{"formula": "NbRu2Au", "sg": "P4/mmm", "xc": "r2SCAN meta-GGA", "ΔEf [eV/atom]": -0.14}
{"formula": "Cl₆H₂Te", "sg": "C2/c, no. 15", "xc": "r2SCAN+rVV10", "ΔEf [eV/atom]": -0.71}
{"formula": "Br₆KTa", "sg": "F4̄3m, no. 216", "xc": "r2SCAN+rVV10", "ΔEf [eV/atom]": -1.28}
{"formula": "BaHfOS₂", "sg": "P4/mmm, no. 123", "xc": "r2SCAN meta-GGA", "ΔEf [eV/atom]": -2.62}
{"formula": "As₂CaFePd", "sg": "I4̄m2, no. 119", "xc": "r2SCAN meta-GGA", "ΔEf [eV/atom]": -0.65}
{"formula": "HfVCAs", "sg": "P63mc", "xc": "r2SCAN meta-GGA", "ΔEf [eV/atom]": -0.82}
{"formula": "MgTc2O8", "sg": "P-3m1", "xc": "r2SCAN+rVV10", "ΔEf [eV/atom]": -1.82}
{"formula": "CeBr3Cl", "sg": "Imma", "xc": "r2SCAN+rVV10", "ΔEf [eV/atom]": -1.83}
{"formula": "C₂KO₆Sc", "sg": "R3̄, no. 148", "xc": "r2SCAN meta-GGA", "ΔEf [eV/atom]": -2.27}
{"formula": "EuGe₂Na₄Te₆", "sg": "C2, no. 5", "xc": "r2SCAN+rVV10", "ΔEf [eV/atom]": -0.90}
{"formula": "Ca₈IrPd₂", "sg": "Cm, no. 8", "xc": "r2SCAN meta-GGA", "ΔEf [eV/atom]": -0.35}
{"formula": "Mg2Ru7O18", "sg": "P-1", "xc": "r2SCAN meta-GGA", "ΔEf [eV/atom]": -1.29}